| compound | case | functional | remark | decadic logarithm of the rate coefficient in s⁻¹ for reaction out of the adsorbed state at 250 °C |
|---|---|---|---|---|
| β-Si3N4(0001) with mixed OH/NH termination (6.0 and 6.0 groups per nm², respectively) | reaction O-H* + Ru(PhEt)(Et-chd) → O-Ru(Et-chd)(PhEt·H)* (Ru(PhEt)(Et-chd) = (1-ethyl-1,4-cyclohexadiene)(ethylbenzene)ruthenium), 10 Pa gas pressure, 1.50 nm² cell | transition-state theory on HSE06-D3(BJ)//r²SCAN+rVV10 | r2SCAN+rVV10 missed its lab check on sticking probabilities; a lower path may exist; the slab has a lower form; with estimated vibrations | -1.2 |
| amorphous HfO2 with 6.7 OH per nm² | reaction O-H* + HfCp(NMe2)3 → O-Hf(C5H5)(NMe2)2* + HNMe2 (HfCp(NMe2)3 = (cyclopentadienyl)tris(dimethylamido)hafnium) at a full inhibitor layer of pyrrole (bound by pyrrole + OH* → C4H4N* + H2O; 3.3 per nm²), 1.19 nm² cell, gas at 10 Pa | transition-state theory on rev-vdW-DF2//r²SCAN+rVV10 | not checked against measurements; one patch of a glass that a learned potential made; with estimated vibrations | -6.1 |
| clean Mo(110) | reaction Hf(NMe2)4 → Hf(NMe2)3* + NMe2* (Hf(NMe2)4 = tetrakis(dimethylamido)hafnium) at a full inhibitor layer of ethanol (bound by EtOH → C2H5O* + ½ H2; 5.9 per nm²), 10 Pa gas pressure, 1.54 nm² cell | transition-state theory on optB88-vdW//r²SCAN+rVV10 | not checked against measurements; with estimated vibrations | -21.2 |
| amorphous SiO2 after drying, with exposed, strained Si and a free OH coverage of 1.4 per nm² | reaction RuO4 → RuO3* + O* (opening one of the surface's Si-O bonds), 10 Pa gas pressure, 1.45 nm² cell | transition-state theory on rev-vdW-DF2//r²SCAN+rVV10 | this method missed its lab check on sticking probabilities; a higher saddle may lie on the way; an unconfirmed saddle; one patch of a glass that a learned potential made; the slab has a lower form; with estimated vibrations | 5.7 |
| clean Ru(0001) | reaction [C4H11O3P]* + Ru(tmm)(CO)3 → [C4H11O3P]Ru(tmm)(CO)2* + CO (Ru(tmm)(CO)3 = tricarbonyl(trimethylenemethane)ruthenium) at a full inhibitor layer of butylphosphonic acid (bound by BuPO3H2 → PC4H10O3* + ½ H2; 5.7 per nm²), 10 Pa gas pressure, 1.57 nm² cell | transition-state theory on rev-vdW-DF2//r²SCAN+rVV10 | not checked against measurements; from a constrained structure, not a true saddle; the reference layer relaxed to a lower form; with estimated vibrations | -51.9 |
| amorphous Al2O3 with 7.2 OH/nm² | reaction O-[C4H12NSi]* + AlMe2(OiPr) → O-AlMe(OiPr)* + [C4H12NSi]Me (AlMe2(OiPr) = isopropoxodimethylaluminium) at a full inhibitor layer of bis(dimethylamino)dimethylsilane (bound by SiMe2(NMe2)2 + H* → SiC4H12N* + C2H7N; 1.8 per nm²), less one molecule per cell,, 10 Pa gas pressure, 1.11 nm² cell | transition-state theory on rev-vdW-DF2//r²SCAN+rVV10 | not checked against measurements; from a constrained structure, not a true saddle; one patch of a glass that a learned potential made; other bonds change too; the slab has a lower form; with estimated vibrations | -3.7 |
| bare W(110) | reaction [C5H14NSi]* + HfCp(OMe)3 → OMe* + [C5H14NSi]Hf(C5H5)(OMe)2* (HfCp(OMe)3 = (cyclopentadienyl)trimethoxohafnium) at a full inhibitor layer of (dimethylamino)trimethylsilane (bound by SiMe3(NMe2) → SiC5H14N* + ½ H2; 2.0 per nm²), 1.48 nm² cell, gas at 10 Pa | transition-state theory on optB88-vdW//r²SCAN+rVV10 | not checked against measurements; with estimated vibrations | -15.6 |
| hydroxylated monoclinic ZrO2(-111) facet bearing 4.5 bridging OH groups per square nanometer | reaction EtOH → OEt* + H* (by O-H scission; EtOH = ethanol), 10 Pa gas pressure, 1.33 nm² cell | transition-state theory on ωB97M-V//r²SCAN+rVV10 | r2SCAN+rVV10 missed its lab check on sticking probabilities; a lower path may exist; includes a rearrangement of the surface; with estimated vibrations | 7.9 |